DFT results

| Formula | Case | Theory | Remark | Result |
|---|---|---|---|---|
| w-AlN(0001) parallel-plate capacitor (MoSi2(110) plates, shorted, V = 0) | 8 cation planes thick, tetragonal MoSi2 strained to fit the film, abrupt single-domain model, polarized from bottom to top, with one N moved from the film's outermost layer into the electrode at the top interface, one per 75 Å², neutral cell, planes counted from the interface that the polarization points away from | r2SCAN+rVV10 | not checked against measurements; an electrode reconstructed | avg. cation Bader charge, cation plane no. 7 2.39 e; avg. cation Bader charge, cation plane no. 8 2.10 e |
| w-ZnO containing uncompensated V_O at 6.25% of the O sites | stress-free conditions, Zn48O45 computational cell, 48 formula units reversing polarization by the lowest-barrier unconstrained path located | LDA | not checked against measurements | energy barrier for polarization reversal 62.6 meV per formula unit |